r2SCAN-D4/SMD//B3LYP-D4 predicts that the solution-phase reaction H<sub>2</sub>SO<sub>4</sub> + SiF(OH)<sub>2</sub>(OSiH<sub>3</sub>) → SiF(OH)<sub>2</sub>(OS(O)<sub>2</sub>(OH)) + SiH<sub>3</sub>(OH) (solvent: water) (1 M in pure H2O, no dissociation, no explicit solvent waters) (remark: checked against only a few measurements) has a free-energy change ΔG from reactants to products at 25 °C of 28.7 kJ mol⁻¹.
PBEsol ΔSCF on r2SCAN geometries predicts that the Al<sub>Ga</sub>-O<sub>i</sub> associate in indium gallium zinc oxide (InGaZnO<sub>4</sub>) [P2/m] (Ga and Zn ordered in rows, charge -2, atom: Ga with 5 O at 1.87 to 1.97 Å, 1.9 Å from the defect) (remark: such values missed their lab check, which had only other elements) has a ΔE<sub>B</sub>(Ga 2p) relative to the perfect crystal of -1.01 eV.
DFT (r2SCAN) gives an O atom (bonded to 2 Ga and 2 Zn; 3.49 Å from the defect) at an O vacancy (charge +2; the missing O was bonded to 2 In and 1 Zn; nearest metals In at 2.2 Å, In at 2.5 Å, Zn at 2.7 Å, Ga at 3.4 Å and Ga at 3.5 Å) in amorphous In-Ga-Zn oxide (In:Ga:Zn = 1:3:2) (remark: such values missed their lab check; a learned potential made the glass; includes a lasting rearrangement of the glass) a ¹⁷O QCC (C_Q) of -2.32 MHz and a quadrupole asymmetry parameter η of 0.37.
DFT-PBEsol predicts that a 4-atom Ti cluster on graphene (unreacted with the surface) (remark: the same calculation in r2SCAN+rVV10 missed its lab check) has an energy of the heaped or upright form less the flat-lying form of -0.34 eV.
DFT (r2SCAN) gives InGaZnO<sub>4</sub> (R3m) with [Nb_Zn] = 7.7×10²⁰ cm⁻³ (6.25% of all Zn sites) (gallium and zinc occupying different crystal layers, neutral dopant superlattice, r2SCAN cell parameters of the undoped host, SOC excluded) (remark: not checked against measurements; dopant states pin the Fermi level, so the carrier count is an estimate) a mean energy of the lowest majority-spin Nb d level in the conduction band (above the valence band edge) of 3.04 eV, a bottom of the lowest majority-spin Nb d level in the conduction band (above the valence band edge) of 3.03 eV, a top of the lowest majority-spin Nb d level in the conduction band (above the valence band edge) of 3.05 eV, a degree of filling of the lowest majority-spin niobium d impurity level in the conduction band of 74 % and a share on Nb of the lowest majority-spin Nb d level in the conduction band of 75 %.
DFT-PBEsol predicts that perovskite SrTiO3 ((111) film clamped to the lattice of SrNbO3, space group Cc) (remark: not checked against measurements) has a lowest optical phonon frequency ω(Γ) for the 20-atom cell with no LO-TO correction of 48 cm-1 and a highest Γ-point optical phonon frequency (20-atom cell, without LO-TO splitting) of 790 cm-1.
r2SCAN ΔSCF predicts that the Sn<sub>Hf</sub>-F<sub>i</sub> associate in monoclinic HfO<sub>2</sub> [P2<sub>1</sub>/c] (charge -3, atom: Sn with 7 O at 2.23 to 2.63 Å and 1 F at 2.52 Å, part of the defect) (remark: such values missed their lab check, which had only other elements) has a Sn 3d BE shift referenced to the tin-on-hafnium defect with charge 0 of -2.29 eV, a Sn 3d BE shift due to initial-state effects, relative to the Sn-on-Hf defect at q = 0 of -2.16 eV and a final-state component of the Sn 3d CLS (vs. Sn_Hf with q = 0) of -0.13 eV.
r2SCAN ΔSCF on r2SCAN+rVV10 geometries gives a surface Mg atom (bonded to H and 5 O; level with the adsorbate-free surface's top heavy atom; one of 2 alike) beside intact adsorbed SiH3(NiPr2) on bare, unpassivated (100) MgO (0.71 nm⁻² coverage) (remark: its lab check passed, but had no case like this) a XPS chemical shift of Mg 2p3/2 from the substrate component of 0.45 eV, an initial-state part of BE(Mg 2p3/2) − BE(substrate Mg 2p3/2) of 0.38 eV and a relaxation contribution to the Mg 2p3/2 chemical shift with respect to the substrate peak of 0.07 eV.
DFT-PBEsol predicts that Ag at the Σ3 (112)[1-10] symmetric tilt grain boundary in fcc Cu (one solute atom per 0.63 nm²) (remark: only its sign in r2SCAN was checked against measurements) has a change in ideal work of separation per segregant atom, Rice-Wang thermodynamic model, segregant remaining at its as-fractured site (negative if embrittling) of -0.17 eV.
LAK on r2SCAN geometries gives a Ga atom (bonded to 4 O; 3.86 Å from the defect) at interstitial H (charge -1; as a hydroxyl; nearest metals Ga at 2.4 Å, Zn at 2.6 Å, Ga at 2.6 Å, Ga at 2.6 Å and In at 2.9 Å) in non-crystalline In–Ga–Zn oxide with [In]:[Ga]:[Zn] = 2:1:1 (remark: such values missed their lab check; a learned potential made the glass; the structure isn't a minimum in HSE06; metals trap two of the electrons, and in HSE06 such forms are almost never as stable as charge +1; includes a lasting rearrangement of the glass; the sign means little, as η is near 1) a C_Q(⁷¹Ga) of 20.5 MHz.
transition-state theory on rev-vdW-DF2//r2SCAN+rVV10 gives the reaction SiCl2(g) + Cl* → SiCl3* (insertion in a surface bond) at a surface Si atom that is rebonded to a step on Cl-covered Si(001)-2×1 with rebonded SB steps (surface cell area 4.73 nm²) (remark: not checked against measurements) a log10 of the reaction rate per free site in s⁻¹ from the gas at 1 Torr and 400 °C of 0.4, a log10 of the reaction rate per free site in s⁻¹ from the gas at 1 Torr and 600 °C of 0.6, a log10 of the reaction rate per free site in s⁻¹ from the gas at 1 Torr and 800 °C of 0.8, a log10 of the reaction rate per free site in s⁻¹ from the gas at 1 Torr and 1000 °C of 0.9, a log10 of the rate coefficient in s⁻¹ for crossing the barrier out of the adsorbed state at 400 °C of 8.5 and a log10 of the rate coefficient in s⁻¹ for crossing the barrier out of the adsorbed state at 600 °C of 9.5.
r2SCAN + a wind-force scattering model gives the jump of one host Al atom into a neighboring Al vacancy in CuAl2 [I4/mcm] (3.19 Å jump with fractional vector 0.18, -0.5, 0) (remark: this method missed its lab check) a K (= Z*<sub>w</sub>·ρ, j ∥ jump direction, negative along the electron flow) of -133 uOhm cm.